{"formula": "interstitial Co in amorphous Sc2O3", "case": "charge state -1, averaged over the lowest-energy site in each cell", "xc": "r2SCAN meta-GGA", "remark": "this method missed its lab check; a learned potential made the glass", "minimum interatomic distance to Co [Å]": 1.89}
{"formula": "polar Pca2₁ phase of ZrO2 with 12.5 cat.% Ti", "case": "polar-phase (001) in-plane lattice, ε∥ = 0%, this phase in its lowest-energy epitaxial orientation, single quasirandom Zr28Ti4O64 supercell", "xc": "r²SCAN+rVV10", "volume per cation site [Å^3]": 33.36, "(σxx + σyy)/2 with z along the plane normal, tensile positive [GPa]": -0.2}
{"formula": "intermetallic Cu3Au", "sg": "#221", "case": "cleavage on the (111) plane, AuCu₃-type structure, d = 2.16 Å at the cleavage plane, both halves Cu+Au-terminated", "xc": "r2SCAN meta-GGA", "cohesive stress at a rigid separation of 0.15 Å [GPa]": 12.3, "cohesive stress at a rigid separation of 0.3 Å [GPa]": 17.8, "cohesive stress at a rigid separation of 0.45 Å [GPa]": 19.1, "cohesive stress at a rigid separation of 0.49 Å [GPa]": 19.2, "cohesive stress at a rigid separation of 0.6 Å [GPa]": 18.8, "cohesive stress at a rigid separation of 0.8 Å [GPa]": 16.3}
{"formula": "reaction Rh(CH2CHCH2)(CO)2* → Rh(CH2CCH2)(CO)2* + H* on Si-terminated MnP-type RhSi(011) (axes b < a < c) precovered with 7.6 CH3 per nm²", "case": "surface cell area 1.58 nm²", "xc": "harmonic transition-state theory on RPBE//rev-vdW-DF2", "remark": "the layer rearranges into a higher form than its reference, and a lower one may exist; the barrier may be far too high, as the path may not begin at the reactant's lowest pose; the search may have missed a lower arrangement of the layer; the barrier may be too low, as DFT didn't follow the whole path; may be too fast, as any rise to the separated fragments isn't counted; the reactant is unbound in this method, so this means little", "base-10 logarithm of the forward reaction rate constant in s⁻¹ at 200 °C": -0.7, "base-10 logarithm of the forward reaction rate constant in s⁻¹ at 300 °C": 2.0, "base-10 logarithm of the forward reaction rate constant in s⁻¹ at 400 °C": 3.9}
{"formula": "ruthenium monosilicide", "sg": "#221", "case": "substitutional Li impurity at the Ru site (Li_Ru)", "xc": "optB86b-vdW on r²SCAN geometries", "remark": "not checked against measurements", "solution energy of Li relative to bulk Li and bulk Ru [eV]": 1.59}
{"formula": "Ru(0001) covered by a quarter monolayer of hcp-hollow O in a (2×2) structure", "case": "band of the symmetric C-H stretch of CH3 bonded to Pt (2 modes per cell) at the reacting site after the step Pt(MeCp)Me3 → Pt(MeCp)Me2* + Me*, cell area 1.0 nm²", "xc": "rev-vdW-DF2", "remark": "the product may have lower forms", "average length of the stretching bonds [Å]": 1.101}
{"formula": "α-cristobalite SiO2(101) with 4.9 single silanols per nm²", "case": "O atom (in CrHO3; bonded to Cr; one of 2 alike) of the adsorbed product of the step O-CrO2Cl* + H2O → O-CrO2(OH)* + HCl (earlier: CrO2Cl2 binds at O-H and loses Cl as HCl), coverage 0.61 per nm²", "xc": "r²SCAN ΔSCF on r²SCAN+rVV10 geometries", "remark": "its lab check passed, but had no case like this; the product may have lower forms; less sure, as electrons probably drifted into a level that the hole pulls down", "O 1s BE (vs. E_vac of the adsorbate-free surface, one-point calibration to experiment) [eV]": 537.19, "O 1s binding energy shift relative to the substrate peak [eV]": -0.78, "O 1s core-level shift from the substrate line (final-state part only) [eV]": -1.50}
{"formula": "Si-H bond oxidation by H2O2 in aqueous solution (Si cluster model SiH(SiH3)2-H)", "case": "oxidation in a single concerted step, etchant 1 M, no additional explicit water", "xc": "PBE0-D3(BJ)/SMD//B3LYP-D4", "remark": "this method missed its lab check; another saddle is lower in this method", "ΔG‡ at 25 °C (maximum rise in G from the reactants or any prior minimum) [kJ/mol]": 167.6, "log10 of the pseudo-first-order Eyring rate constant per bond in s⁻¹ at 25 °C and 1 mol/L etchant": -16.6}
{"formula": "ferroelectric o-phase (Pca21) HfO2 (111) layer between two grounded Ru (0001) contacts", "case": "6 cation planes thick, hcp Ru strained to fit the film, abrupt single-domain model, polarization counted from cubic fluorite, with 1/2 H added for each outermost cation at its top interface, polarized away from the top interface, at the interface that the polarization points away from", "xc": "r²SCAN+rVV10", "remark": "not checked against measurements", "areal density of Hf(film)–Ru(electrode) contacts [per nm²]": 26.7, "min. contact length (film Hf to electrode Ru) [Å]": 3.10, "mean separation of film Hf and electrode Ru atoms in contact across the interface [Å]": 3.49}
{"formula": "wurtzite beryllium monoxide", "case": "Ni at an interstitial site (Ni_i), in the lowest-energy configuration along its migration path", "xc": "r2SCAN meta-GGA", "remark": "a rival form or path lies close; not checked against measurements", "relaxation volume in charge state 0 [Å^3]": 17.2}
{"formula": "an O vacancy near the interface of HfO2/SiO2 on Si0.75Ge0.25(001) strained to Si", "case": "2.6 Å into the amorphous SiO2 from interface 1, the upper (001) face of Si0.75Ge0.25 against SiO2, total charge 0, reaction: among the atoms of Si-Si + H2O, a step that breaks Si-H and O-H and forms Si-H and O-H", "xc": "r²SCAN+rVV10", "remark": "one path at one site in one model; a more direct path may be much lower; not checked against measurements", "relative energy of the transition state (zero: separated neutral site and H2O gas molecule) [eV]": -0.09}
{"formula": "fluorinated m-HfO2(001) (7.6 bridging F nm⁻²), further modified with 5.7 nm⁻² of O each replaced by 2 F", "case": "recoil ejection of F from the surface, F atom 2.37 Å below the topmost atom, with 3 F-Hf bonds to the surface, recoil along the outward surface normal, 1.06 nm² cell, 0 K", "xc": "r²SCAN molecular dynamics", "remark": "not checked against measurements; it passes close to another atom; a weaker kick sends it skimming sideways, and might free it in the end", "energy threshold for recoil-induced ejection (E_thr) [eV]": 16.3, "threshold recoil energy divided by the unrelaxed removal energy": 2.20}
{"formula": "amorphous indium gallium zinc oxide with an atomic ratio of In:Ga:Zn = 3:1:2", "case": "Ga atom (with a share of the trapped electrons; neighbours O at 1.90, 1.91 and 1.92 Å; nearest metal In at 2.63 Å; 1.53 Å from the defect) at an O vacancy with one H 2.8 Å away (charge -1; as H on metal; the missing O was bonded to 1 In, 1 Ga and 2 Zn; the metals nearest to the vacant site are Ga at 1.5 Å, In at 1.8 Å, Zn at 2.7 Å, Zn at 2.9 Å and Zn at 3.0 Å)", "xc": "r2SCAN meta-GGA", "remark": "such values missed their lab check; a learned potential made the glass; it may ionize in a larger cell; metals trap two of the electrons, and in HSE06 such forms are almost never as stable as charge +1", "⁷¹Ga quadrupolar coupling constant C_Q [MHz]": -22.2, "electric-field-gradient (EFG) asymmetry η": 0.59}
{"formula": "4H-carborundum", "case": "substitutional Ca impurity at the Si site (Ca_Si), 4H polytype, charge +1, spin 3/2, on the quasi-cubic site of Si, about Cs symmetry, nucleus: C with 3 Si at 1.83 to 1.85 Å and 1 Ca at 2.24 Å, 3.65 Å from the atom with the most spin, mean of 2 alike", "xc": "DD-PBE0 on HSE06 geometries", "remark": "a state with opposed spins is lower; the ground state is unsure", "carbon-13 contact hyperfine coupling [MHz]": 11.1, "¹³C anisotropic hyperfine parameter b (A∥ = a + 2b) [MHz]": 13.5, "atomic spin population (Voronoi partitioning) [electrons]": 0.414}
{"formula": "Ge(001)-(2×1):H surface (termination intact outside the sites involved)", "case": "band of the bend of GeH bonded to two Ge (the higher in wavenumber of 2 such; one mode per cell) at the reacting site after the step GeH3* → GeH* + H2(g) (at the two atoms of one dimer (Ge-GeH3 and Ge-H)), cell area 2.6 nm²", "xc": "r²SCAN+rVV10", "remark": "not checked against measurements; the product may have lower forms", "IR intensity per cell with the field normal to the surface [km/mol]": 1.5}
{"formula": "hydroxylated monoclinic ZrO2(-111), with 2.3 terminal OH, 2.3 bridging OH and 2.3 H2O per nm²", "case": "N atom (in C9H24HfN3; bonded to 2 C and Hf; one of 2 alike) of the adsorbed product of the step O-H* + Hf(NEtMe)4 → O-Hf(NEtMe)3* + HNEtMe, coverage 0.75 per nm²", "xc": "r²SCAN on r²SCAN+rVV10 geometries", "remark": "the product may have lower forms", "ground-state partial charge on N from Bader analysis [e]": -1.28, "net Bader charge of the core-ionized nitrogen atom, core-hole charge included [e]": -1.20, "core-hole-induced increase in the adsorbate's Bader electron count (overestimates CT)": 0.17, "range (max − min) of N 1s shifts over like atoms in the initial-state approximation [eV]": 0.13}